Computed values

crystal; case; method; remark; result
free-standing (101) slab of polar orthorhombic (Pca21) HfO2 with 8 cation layers; polar axis c, with 1 × (O replaced by 2 F) on each face per 36 Å² cell; r²SCAN+rVV10; "not checked against measurements; it may have no barrier to the lower form; only metastable; the k-mesh can miss a band edge"; "EA (bulk band edge, positive polar face) 2.53 eV; electron affinity from the bulk CBM at the negative polar surface 4.87 eV"
vacuum-separated ZrO2 (112) slab containing 8 cation planes and constructed from the tetragonal structure (space group P42/nmc); indexed on a 3.6 × 3.6 × 5.2 Å cell, 2×1 cell, bare; one-shot HSE06 on r²SCAN+rVV10 orbitals and geometries; "not checked against measurements; it may have no barrier to the lower form; only metastable; the k-mesh can miss a band edge"; E_ea relative to the bulk conduction-band edge (mean of both sides) 2.00 eV